## MgCu8Sn3 (P3m1, #156)
r²SCAN results
reflectance (450 nm): 67 %
reflectance (550 nm): 74 %
reflectance (633 nm): 76 %
reflectance (650 nm): 76 %

## C12H12F6N4Si (P-1, #2)
r²SCAN+rVV10 results
hole mass (at 10° from b): 3.3 m_e
hole mass (at 13° from the normal to the bc plane): 16 m_e
hole mass (at 9° from the normal to the ab plane): 36 m_e

## Cs2TlFeO4 (I-4, #82)
r²SCAN+U results
Neel temperature: 46 K
mean field temperature: 68 K
Curie Weiss temperature: -124 K
magnon bandwidth: 9.9 meV
fastest magnon speed: 6.2 km/s
slowest magnon speed: 3.0 km/s

## MnCo4Ga3 (R-3m, #166)
r²SCAN results
mean Bader basin volume (Mn): 10.4 Å³
mean Bader basin volume (Co): 12.1 Å³
mean Bader basin volume (Ga): 11.7 Å³